Computed values

Q: What does PBEsol give for Sc3Al2N5 in R-3m?
A: The calculated band gap is 0.4 eV.

Task: estimate the PET-OMat-S (machine-learned potential) result for strontium bromoiodide in P4/nmm (at 0.5 GPa).
Answer: volume 38 Å³/atom

Q: What does PBEsol give for A15 vanadium-gallium in Pm-3n (spins alternating (111) planes)?
A: The volume is 13 Å³/atom.

Task: estimate the HSE06 result for rutile MgF2 in P42/mnm.
Answer: calculated smallest direct gap 9.154 eV
In the lab, it shows a band gap of 12.0 eV.